{"compound": "methylated amorphous SiO2 with 2.8 Si-CH3/nm² and 1.4 OH/nm² (model of SiOCH)", "system": "reaction O-H* + SiMe2(nOct)(NMe2) → O-SiMe2(nOct)* + HNMe2 (SiMe2(nOct)(NMe2) = (dimethylamino)dimethyl(octyl)silane), 10 Pa gas pressure, 2.90 nm² cell", "method": "transition-state theory on optB88-vdW//r²SCAN+rVV10", "remark": "r2SCAN+rVV10 missed its lab check on sticking probabilities; one patch of a glass that a learned potential made; the slab may have a lower form", "log10 of the net rate per site in s⁻¹ at 150 °C, ignoring competing reactions": 2.6, "log10 of the net rate per site in s⁻¹ at 250 °C, ignoring competing reactions": 1.2, "log10 of the net rate per site in s⁻¹ at 350 °C, ignoring competing reactions": 0.1, "log10 of the net rate per site in s⁻¹ at 450 °C, ignoring competing reactions": -0.6}